compound; symmetry; system; observed; functional; remark; result
LiZrCoSi; F-43m; -; -; MACE-MPA-0+D3(BJ) (machine-learned potential); -; enthalpy of formation -0.67 eV/atom
tetragonal KNaCdSnS4; I-4, no. 82; -; -; LAK; -; theoretical direct band gap 2.807 eV
trigonal Te (tellurium); P3121, no. 152; uniaxially strained by -1.2% along [0001]; unstrained Te (P3121): band gap = 0.34 eV (crystalline Te); r2SCAN-L; -; theoretical band-gap energy 0.64 eV
GaSF; Amm2; -; -; SevenNet-l3i5+D3(BJ) (machine-learned potential); doubtful: it relaxed to a cell whose proportions differ from the given one's by over 8%; mean atomic volume 18.1 Å³/atom
tetragonal TiNb4C4; I4/m, no. 87; +2% strain along [110], no Poisson relaxation; -; DFT-PBEsol; -; theoretical band-gap energy 0.00 eV
Y3CuSe6; P-1; +3% uniaxial strain along [001]; -; DFT-HSE06; -; mean atomic volume 25.5 Å³/atom
monoclinic HfVSnS6; Cm, no. 8; -; -; r2SCAN+D3(BJ); doubtful: it includes the strain energy of another functional's geometry; enthalpy of formation -1.13 eV/atom
AgAuSn; F-43m; -; -; DFT-PBEsol; -; lowest q = 0 optical phonon frequency ν_opt (minus sign if imaginary) 111.4 cm⁻¹
C18H8N4Te2; C2/m; at 1 GPa; -; HSE06+D3(BJ); -; theoretical band-gap energy 0.00 eV
Hf7Mo; P4/mmm; on the lattice of Ta7Mo; -; DFT-PBEsol; -; theoretical band-gap energy 0.00 eV
orthorhombic Li3CoC4; Immm, no. 71; -; -; SevenNet-0 (machine-learned potential); -; mean atomic volume 10.0 Å³/atom
orthorhombic ordered Sn0.5Ge0.5O2; Cmmm, no. 65; (100) plane strained biaxially by +2.4%; -; DFT-PBEsol; -; electron band mass 0.16 m₀
hexagonal HfFeAs; P-62m, no. 189; constrained to the NbFeAs lattice; -; DFT-r2SCAN; doubtful: it relaxed to a cell whose proportions differ from the given one's by over 8%; bulk modulus B_0 199 GPa
rhombohedral LaIrH6; R-3m, no. 166; -; -; DFT (LDA); -; reciprocal of the direction-averaged inverse hole effective mass 0.425 m₀
Cd2MnPN4; Amm2; on the lattice of Zn2MnPN4; -; DFT-PBEsol; -; "average nearest-neighbor distance ⟨d_NN⟩ 1.765 Å; average distance from the Cd site to its 4 nearest neighbors 2.084 Å"
monoclinic SrMg3SnN4; Cm, no. 8; -; -; DFT-PBEsol; doubtful; "mean high-frequency relative permittivity 6.567; direction-averaged n(0) 2.563"